Simulation summary

At the DFT-PBEsol level, SrCaMg4Zn2Sn2 (Amm2) shows a bulk modulus of 43 GPa.
According to WC, CaTlSbBr2Cl4 (C2) (+1.5% uniaxial strain along [001]) has a calculated band gap of 2.87 eV.
At the DFT (LDA) level, Al7As5Sb2 (No. 119) (remark: doubtful: it includes the strain energy of another functional's geometry) shows a formation energy of -0.37 eV/atom.
According to EAM (force field), the W-Mo-Al compound WMo2Al (No. 131) has a volume of 16.5 Å³/atom.
According to SOGGA, ordered W0.75Mo0.25 (No. 166) has a volume of 15.5 Å³/atom.
At the optPBE-vdW level, the magnesium lead sulfide MgPb2S3 (No. 71) (remark: doubtful: it includes the strain energy of another functional's geometry) shows a formation energy of -0.95 eV/atom.
According to DFT-PBEsol, Ba4Zn5Bi (C2/m) has a bulk modulus of 25 GPa.
According to GAM, the cobalt aluminum tin silicide Co2Al2SnSi (No. 74) has a magnetic moment of 0.15 μB/atom.
At the SCAN level, CMgSc2Sn (No. 123) shows a density of states within about 0.2 eV of the Fermi level of 0.117 states/eV per atom.
At the DFT (r2SCAN) level, Fr2Au6SeS3 (Cm) shows a volume of 31.3 Å³/atom.
According to hybrid DFT (HSE06), BrCl4IRb2Se (No. 107) (remark: doubtful: it includes the strain energy of another functional's geometry) has an energy of mixing from Rb2SeCl4Br2 and Rb2SeCl4I2 in the I4/mmm structure of 3.397 meV/atom.
According to DFT-PBEsol, the cesium lithium cadmium sulfide CsLiCdS2 (No. 156) has an electron effective mass of 0.22 m_e.